Simulation summary

| formula | system | functional | remark | Mo-Cl bond length in the transition state (breaking bond) [Å] | net Bader charge of the adsorbate at the transition state [e] | zero-point energy correction to the forward activation energy [eV] |
|---|---|---|---|---|---|---|
| splitting of surface-bound MoOCl₄ into adsorbed MoOCl₃ and one chlorine adatom on the silicon-terminated (112) face of tetragonal MoSi₂ precovered with 19.4 molybdenum atoms per square nanometer | A = 1.24 nm² | rev-vdW-DF2 | the saddle has no imaginary mode on a rigid slab; an earlier saddle may be higher | 3.37 | -1.96 | -0.01 |